Simulation summary

With r2SCAN+rVV10, we obtain for a film of CrB-type NiB(111) on orthorhombic AlGaN₂(110) [wurtzite (10-10)], coincidence cell 2 (remark: this method failed a lab check: work of separation) a work of separation W_sep of 2.46 J/m².

Calculations on a film of orthorhombic NbB(010) on tetragonal InGaAs₂(112) [zincblende (110)] with r2SCAN+rVV10 yield a closest atomic contact across the interface of 2.43 angstrom and an interfacial dipole shift of -0.710 eV.

With r2SCAN+rVV10 with HSE06 band edges, we obtain for a film of rock-salt NbN(100) on tetragonal Si₃Ge(112) [diamond structure (110)] (remark: this method failed a lab check: a barrier's change between two metals on one substrate) a Schottky barrier Φ_n of 0.821 eV and a Schottky barrier Φ_p of 0.00423 eV.

With r2SCAN+rVV10, we obtain for a film of hexagonal Tm(0001) on trigonal Te(10-10) (remark: this method failed a lab check: work of separation) a work of separation W_sep of 2.88 J/m².

Calculations on the junction between Zn₀.₄₃₇₅Mg₀.₅₆₂₅S₀.₆₂₅Te₀.₃₇₅ and MgSTe (37.5% Te) grown on Zn₀.₄₃₇₅Mg₀.₅₆₂₅S₀.₆₂₅Te₀.₃₇₅(001) with HSE06+SOC yield a CBO (MgS₀.₆₂₅Te₀.₃₇₅ − Zn₀.₄₃₇₅Mg₀.₅₆₂₅S₀.₆₂₅Te₀.₃₇₅) of 0.219 eV, a VBO (Zn₀.₄₃₇₅Mg₀.₅₆₂₅S₀.₆₂₅Te₀.₃₇₅ − MgS₀.₆₂₅Te₀.₃₇₅) of -0.0442 eV, a calculated bandgap of Zn₀.₄₃₇₅Mg₀.₅₆₂₅S₀.₆₂₅Te₀.₃₇₅ of 2.46 eV and a calculated bandgap of MgS₀.₆₂₅Te₀.₃₇₅ of 2.64 eV.

With r2SCAN+rVV10, we obtain for the Mg(0001)–ζ-Fe2N-type Mo₂C(111) interface a work of separation W_sep of 2.71 J/m², a W_ad (capped at 2γ_metal) of 1.33 J/m², an angle of contact of 0 ° and an equilibrium interfacial distance d_0 of 1.32 angstrom.

Calculations on a film of fcc Cu(110) on monoclinic ScNbO₄(010), coincidence cell 4 with r2SCAN+rVV10 yield a closest atomic contact across the interface of 1.98 angstrom and an interfacial dipole shift of 0.745 eV.

With r2SCAN+rVV10, we obtain for a film of hexagonal Mg(0001) on B2 HoHg(111) a work of separation W_sep of 1.65 J/m², a closest atomic contact across the interface of 2.69 angstrom and a contact potential difference (CPD) of -0.0799 eV.